Calculated properties

1. monoclinic silver(I) carbonate: DFT-HSE06 theoretical minimum direct band gap 2.713 eV